formula & case & theory & remark & result \\
\hline
α-AlF3(01-12) with one added AlF3 unit & ligand transfer F* + GeCl4 → Cl* + GeFCl3, which hands Cl to the added Al atom (originally bonded to 5 F), 1.92 nm² cell & ωB97M-V//r2SCAN+rVV10 & not checked against measurements & binding energy of the reactant on the surface before reaction (negative if bound) -0.71 eV; energy of the adsorbed product state with respect to the separated reactants 0.23 eV; net reaction energy including product desorption, relative to the separated reactants, for the lowest-energy surface form found 0.38 eV \\
silicon (001)-2x1 passivated with chlorine except at the sites involved & reaction GeH3SiH3(g) → GeH3* + SiH3* (dissociative adsorption) at the two atoms of one dimer (bare Si and bare Si), cell area 2.36 nm² & HSE06-D3(BJ)//r2SCAN+rVV10 & not checked against measurements & reactant Ead (negative for exothermic adsorption) -0.94 eV; relative energy of the product (non-interacting reactants taken as zero) -2.85 eV \\